Relaxed structures from a DFT study of the aqueous equilibrium [Mn(C4H5O6)(H2O)4]⁺ ⇌ [Mn(C4H4O6)(H2O)3] + H2O + H⁺; ligand, in any protonation state: L-tartrate

They can include metastable forms and fragments. Learned potentials proposed many of the starting structures.

A dissolved species (4 C, 15 H, 1 Mn and 11 O atoms, charge +1, sextet), relaxed in B3LYP-D4 in a continuum of water:
31
pbc="F F F"
Mn -1.49 -0.324 -0.991
O 2.991 2.121 2.305
C 2.313 1.692 1.251
O 1.336 2.274 0.809
C 2.874 0.392 0.67
O 2.7 0.344 -0.723
C 2.237 -0.85 1.371
O 2.539 -0.876 2.743
C 0.722 -0.88 1.129
O 0.364 -0.916 -0.092
O -0.035 -0.833 2.12
H 3.952 0.367 0.886
H 2.677 -1.729 0.87
O -0.752 1.75 -0.899
O -2.421 -0.239 1.033
O -2.071 -2.459 -1.3
O -3.453 0.306 -1.823
O -0.631 -0.433 -3.04
H 2.574 2.926 2.67
H 1.804 -0.012 -0.9
H 1.693 -0.77 3.218
H 0.033 1.89 -0.319
H -1.387 2.442 -0.659
H -3.123 -0.888 1.196
H -1.658 -0.507 1.611
H -1.746 -3.085 -0.633
H -3.02 -2.647 -1.388
H -4.029 0.831 -1.244
H -3.443 0.776 -2.672
H -0.53 0.398 -3.532
H -1.022 -1.062 -3.667

A dissolved species (4 C, 13 H, 1 Mn and 10 O atoms, charge +1, sextet), relaxed in B3LYP-D4 in a continuum of water:
28
pbc="F F F"
Mn -1.092 0.604 1.018
O -1.783 0.467 -0.987
C -1.176 -0.227 -1.866
O -1.48 -0.301 -3.068
C 0.051 -1.043 -1.392
O 0.174 -1.004 0.032
C 1.329 -0.494 -2.043
O 1.39 0.902 -1.846
C 2.564 -1.188 -1.465
O 2.555 -2.496 -1.703
O 3.449 -0.611 -0.87
H -0.087 -2.08 -1.723
H 1.288 -0.736 -3.118
O 0.475 2.057 0.434
O -2.665 -0.82 1.689
O -2.286 2.282 1.786
O -0.037 0.079 2.896
H 0.039 -1.891 0.4
H 2.134 1.281 -2.34
H 3.354 -2.912 -1.325
H 0.929 1.699 -0.367
H 1.172 2.21 1.091
H -3.504 -0.812 1.201
H -2.91 -0.824 2.628
H -2.86 2.142 2.557
H -1.834 3.127 1.944
H -0.096 0.716 3.627
H 0.908 -0.129 2.811

A dissolved species (4 C, 13 H, 1 Mn and 10 O atoms, charge +1, sextet), relaxed in B3LYP-D4 in a continuum of water:
28
pbc="F F F"
Mn -1.014 -0.773 0.694
O 3.334 0.734 -1.404
C 2.51 0.51 -0.393
O 2.791 -0.289 0.482
C 1.23 1.354 -0.396
O 0.362 1.012 0.659
C 0.47 1.279 -1.739
O 1.294 1.879 -2.725
C 0.069 -0.144 -2.191
O -0.516 -0.893 -1.348
O 0.329 -0.446 -3.369
H 1.556 2.402 -0.286
H -0.464 1.854 -1.605
O -2.39 -2.493 0.614
O 0.742 -1.989 1.286
O -1.371 -0.437 2.858
O -2.737 0.596 0.33
H -2.578 -2.958 1.445
H -0.611 -0.542 3.453
H -3.578 0.377 0.762
H 0.785 -2.3 2.203
H 1.189 1.317 -3.522
H 1.541 -1.433 1.148
H -2.188 -3.188 -0.033
H -2.585 1.536 0.524
H -1.79 0.4 3.116
H 0.722 1.311 1.51
H 2.895 1.322 -2.072

A dissolved species (4 C, 13 H, 1 Mn and 10 O atoms, charge +1, sextet), relaxed in B3LYP-D4 in a continuum of water:
28
pbc="F F F"
Mn -1.021 -0.781 0.699
O 3.326 0.72 -1.409
C 2.506 0.495 -0.396
O 2.788 -0.311 0.473
C 1.23 1.344 -0.387
O 0.365 0.999 0.67
C 0.463 1.283 -1.726
O 1.286 1.884 -2.712
C 0.051 -0.135 -2.185
O -0.536 -0.885 -1.345
O 0.303 -0.431 -3.366
H 1.561 2.39 -0.27
H -0.466 1.863 -1.584
O -2.384 -2.513 0.642
O 0.735 -1.995 1.294
O -1.384 -0.428 2.859
O -2.754 0.57 0.314
H -2.514 -3.016 1.462
H -0.625 -0.546 3.453
H -3.498 0.544 0.938
H 0.779 -2.294 2.216
H 1.174 1.327 -3.512
H 1.535 -1.442 1.148
H -2.22 -3.178 -0.047
H -2.537 1.511 0.211
H -1.779 0.423 3.11
H 0.732 1.288 1.521
H 2.887 1.314 -2.072

A dissolved species with 12 outer waters (4 C, 39 H, 1 Mn and 23 O atoms, charge +1, sextet), relaxed in B3LYP-D4 in a continuum of water:
67
pbc="F F F"
Mn -0.477 -1.251 -0.369
O 3.168 1.56 3.297
C 2.873 1.246 2.064
O 2.009 1.821 1.403
C 3.692 0.084 1.497
O 3.608 0.033 0.093
C 3.27 -1.295 2.106
O 3.522 -1.374 3.484
C 1.798 -1.593 1.782
O 1.49 -1.573 0.549
O 1.017 -1.795 2.737
H 4.741 0.254 1.784
H 3.885 -2.039 1.572
O 0.01 0.813 -0.095
O -1.421 -1.448 1.68
O -0.775 -3.412 -0.547
O -2.469 -0.571 -1.167
O 0.351 -1.15 -2.467
H 2.534 2.267 3.683
H 2.818 -0.513 -0.118
H 2.654 -1.457 3.922
H 0.827 1.097 0.365
H -0.507 1.625 -0.279
H -2.029 -2.225 1.656
H -0.624 -1.704 2.215
H -0.733 -3.758 -1.468
H -1.598 -3.724 -0.111
H -2.852 0.185 -0.65
H -2.322 -0.211 -2.076
H 1.107 -0.507 -2.475
H -0.338 -0.699 -3.012
O -1.615 0.41 -3.555
H -1.125 1.264 -3.403
H -2.007 0.458 -4.439
O -0.33 3.102 2.322
H 0.473 2.677 1.954
H -0.955 2.356 2.469
O -3.447 1.544 0.233
H -4.404 1.686 0.277
H -3.141 1.392 1.163
O 2.155 0.905 -2.462
H 2.668 0.978 -1.64
H 2.815 0.945 -3.197
O -4.469 -2.453 -0.941
H -3.788 -1.751 -1.09
H -5.279 -1.974 -0.71
O -1.356 3.219 -0.421
H -1.032 3.443 0.476
H -2.219 2.773 -0.265
O -2.201 1.013 2.577
H -1.931 0.092 2.334
H -2.674 0.937 3.42
O 3.957 1.012 -4.527
H 3.72 1.687 -5.183
H 3.989 0.184 -5.032
O -0.096 2.552 -2.908
H -0.461 2.858 -2.052
H 0.72 2.051 -2.68
O -3.015 -3.591 1.034
H -3.689 -3.243 0.394
H -3.446 -4.296 1.54
O 1.559 3.308 4.347
H 0.749 3.308 3.782
H 1.266 3.012 5.224
O -0.075 -3.826 -3.157
H -0.739 -3.838 -3.864
H 0.191 -2.883 -3.074

A dissolved species with 12 outer waters (4 C, 37 H, 1 Mn and 22 O atoms, charge +1, sextet), relaxed in B3LYP-D4 in a continuum of water:
64
pbc="F F F"
Mn -1.553 0.251 -0.282
O -2.042 -0.067 -2.388
C -1.257 -0.745 -3.115
O -1.346 -0.87 -4.357
C -0.092 -1.471 -2.418
O -0.216 -1.343 -1.014
C 1.276 -0.905 -2.893
O 1.344 0.497 -2.822
C 2.335 -1.519 -1.983
O 2.443 -2.816 -2.142
O 2.965 -0.867 -1.157
H -0.143 -2.531 -2.707
H 1.457 -1.258 -3.921
O -0.196 1.824 -1.045
O -3.072 -1.156 0.597
O -2.878 1.925 0.286
O -0.475 0.016 1.659
H 0 -2.21 -0.552
H 1.2 0.9 -3.723
H 2.874 -3.273 -1.343
H 0.434 1.393 -1.675
H 0.349 2.327 -0.399
H -3.585 -0.646 1.267
H -2.586 -1.827 1.124
H -3.512 1.616 0.971
H -2.345 2.623 0.74
H -0.851 0.573 2.391
H 0.493 0.201 1.595
O -1.771 1.52 3.475
H -1.476 1.612 4.411
H -1.621 2.39 3.038
O 1.005 1.646 -5.199
H 1.28 2.575 -5.158
H 0.041 1.667 -5.429
O 4.742 -1.915 0.756
H 4.554 -1.464 1.593
H 4.189 -1.454 0.087
O 1.275 3.061 0.938
H 1.96 3.708 0.715
H 1.741 2.21 1.125
O -1.668 1.411 -5.768
H -2.232 2.038 -5.291
H -1.712 0.573 -5.242
O 2.171 0.503 1.208
H 2.849 0.198 1.83
H 2.402 0.099 0.346
O -4.111 0.647 2.399
H -3.357 0.942 2.969
H -4.923 0.784 2.908
O -1.287 3.616 1.763
H -1.433 4.566 1.878
H -0.34 3.51 1.505
O 0.315 -3.609 0.176
H -0.098 -3.41 1.047
H 1.274 -3.739 0.326
O 3.156 -3.986 0.068
H 3.576 -4.86 0.041
H 3.808 -3.369 0.489
O -1.201 -2.559 2.185
H -0.836 -1.64 2.15
H -1.328 -2.765 3.123
O -1 1.724 6.116
H -0.206 2.268 6.238
H -0.76 0.861 6.49
